| Formula | Symmetry | System | Functional | Result |
|---|---|---|---|---|
| Pd9Al2Sn | P-3m1, No. 164 | - | SCAN | density of states within about 0.4 eV of the Fermi level 0.659 states/eV per atom |
| Ta2Nb2Pt | Cm, No. 8 | - | HSE06 | density of states within about 0.4 eV of the Fermi level 0.622 states/eV per atom; highest zone-centre vibration of the computed cell 242.7 cm⁻¹ |
| ZrTa2Ru6In3 | Cmmm, No. 65 | - | r2SCAN | density of states within about 0.4 eV of the Fermi level 0.197 states/eV per atom; highest zone-centre vibration of the computed cell 238.1 cm⁻¹; energy of mixing from TaRu2In and ZrRu2In in the P4/mmm structure -23.99 meV/atom |
| Nb2Se3Te | P-6m2, No. 187 | - | MS2 | density of states within about 0.4 eV of the Fermi level 0.785 states/eV per atom |
| HfSnZrSe5Te | Cm, No. 8 | - | rVV10 | density of states within about 0.4 eV of the Fermi level 0.297 states/eV per atom; shear modulus (Hill average) 16.74 GPa; Young's modulus (Hill average) 42.22 GPa; highest zone-centre vibration of the computed cell 218.7 cm⁻¹; energy of mixing from Hf2ZrSe5Te and Sn2ZrSe5Te in the Cm structure 16.85 meV/atom; Poisson's ratio (Hill average) 0.261 |
| Mn4Al3GaGe4 | I4mm, No. 107 | - | PBEsol | density of states within about 0.4 eV of the Fermi level 0.546 states/eV per atom; spin polarisation near the Fermi level -41.37 %; shear modulus (Hill average) 67.03 GPa; Young's modulus (Hill average) 172.9 GPa; elastic constant C11 239.1 GPa; elastic constant C12 78.69 GPa |
| CrIr2Zn | Cmmm, No. 65 | - | HSE06 | density of states within about 0.4 eV of the Fermi level 0.480 states/eV per atom; highest zone-centre vibration of the computed cell 321.9 cm⁻¹ |
| TaNbPt2Pd8 | C2/m, No. 12 | +1.5% uniaxial strain along [100] | r2SCAN | density of states within about 0.4 eV of the Fermi level 0.594 states/eV per atom; energy relative to the unstrained cell 1.792 meV/atom; uniaxial stress, positive in tension 2.399 GPa |